First-principles data

r²SCAN+rVV10 predicts that Sm₃WO₉B (space group P6₃, No. 173) has a shear modulus of 65 GPa and a Young modulus of 169 GPa. r²SCAN+rVV10 predicts that silver bismuth telluride (space group R-3m, No. 166) has a magnetization M of 0.00 μB/atom. DFT (r2SCAN) predicts that ScIr3B2 (space group P6/mmm) has a density of 13.85 g/cm3, an energy relative to competing phases of 59 meV per atom, a cohesive energy (E_coh) of 6.96 eV atom⁻¹ and a total density of states (TDOS) at E_F of 0.14 per eV per atom. DFT (PBEsol) gives AlNi₂Sc (space group Fm-3m, No. 225) a magnetization M of 0.00 μB/atom.